First-principles data

Compound; Symmetry; System; Theory; Density of states within about 0.4 eV of the Fermi level [states/eV per atom]
rock-salt SnAs; Fm-3m; Si substituting for As, 1 in 16; DFT (PBE); 0.387